First-principles data

With HSE06, we obtain for triclinic FeRh2S4 in P-1, No. 2 (remark: doubtful: the run may have ended in a false, metastable or unconverged electronic or spin state) a calculated band gap of 1.06 eV.

Calculations on Sc2Fe2CoAl in C2/m (-1% biaxial strain in the (100) plane) with PBEsol yield a net moment of 0.53 μB per atom.

Calculations on orthorhombic B4FeNi7 in Cmm2, No. 35 (+3% shear deformation between [001] and [010]) with r2SCAN yield a density of states within about 0.4 eV of the Fermi level of 0.625 states/eV per atom, a spin polarisation near the Fermi level of -17.67 % and a largest spin moment on one atom of 2.425 μB.

With r2SCAN, we obtain for rhombohedral AlBa2Ir in R3m, No. 160 a volume of 37.3 Å³ per atom.